According to HSE, the (Ge_{Si}–Naᵢ) defect complex in alpha-quartz silicon(IV) oxide (space group P3₂21, #154) (net spin moment: 1 μB for charge 0, 0 μB for charge -1, metastable defect configuration for charge 0) (remark: it has rearranged away from the named sites; one charge is never the lowest (negative U)) has a mass-weighted displacement ΔQ between the charge states (0/-1) of 2.94 amu^½ Å and a largest displacement of an atom between the charge states (0/-1) of 0.19 Å.